The reaction MeOH → OMe* + H* (dissociative adsorption) on SiO2(0001) (α-quartz, bare, siloxane termination) (1.44 nm² cell) was studied in HSE06-D3(BJ)//r²SCAN+rVV10 with a CCSD(T) cluster correction (remark: not checked against measurements), where its ΔE_ads of the pre-reaction complex (negative when bound) equals -0.25 eV. Within HSE06 (partly with r²SCAN force constants) + T-matrix and Boltzmann transport, the oxygen monovacancy (V_O) in ZnInGaO4 (space group R3m) (ordered model, (1 Ga + 3 Zn)-coordinated O site, charge +2, no free-carrier scattering, averaged over directions) (remark: the same calculation in r2SCAN missed its lab check on dopants that give free carriers; the defect's scattering is probably a little low; the real, disordered material conducts heat much less well; a lower structure may have been missed; this charge state may not be the stable one) is found to have a threshold defect concentration (10% decrease in lattice thermal conductivity κ_lat, 300 K) of 2.1e+19 cm^-3 and a threshold defect concentration (50% decrease in lattice thermal conductivity κ_lat, 300 K) of 4.6e+20 cm^-3. Zr(NMe2)4 adsorbed on amorphous HfO2 with 6.7 OH per nm² (coverage 0.84 per nm², reacted: ZrC8H25N4 (with H from the surface, on Hf and O)) was studied in RPBE-D3//r²SCAN+rVV10 (remark: not checked against measurements; one small patch, and a learned potential made the glass; other products may be lower), where its reactive chemisorption energy, gas-phase reference (negative = exothermic) equals -2.44 eV. Within r²SCAN on HSE06 geometries, an interstitial N atom (N(i)) in diamond cubic Si (charge 0, spin 1/2, about Cs symmetry, nucleus: Si with 4 Si at 2.29 to 2.36 Å, 2.29 Å from the atom with the most spin, mean of 2 alike) (remark: the isotropic part lacks core polarization) is found to have an A_iso(²⁹Si) of -14.1 MHz and a b(²⁹Si) (A∥ = a + 2b) of -1.29 MHz. Within transition-state theory on optB88-vdW//r²SCAN+rVV10, bis(2,4-dimethylpentadienyl)ruthenium adsorbed on bare Ru(0001) (1.01 nm² cell) (remark: not checked against measurements; crowded by its periodic images; the adsorbed molecule has a nearly broken bond) is found to have a kB T² d ln k_des/dT for molecular desorption at 250 °C of 2.92 eV, a lg(k_des/s⁻¹), molecular desorption, T = 150 °C of -15.1, a lg(k_des/s⁻¹), molecular desorption, T = 250 °C of -8.5, a lg(k_des/s⁻¹), molecular desorption, T = 350 °C of -4.0 and a lg(k_des/s⁻¹), molecular desorption, T = 450 °C of -0.8.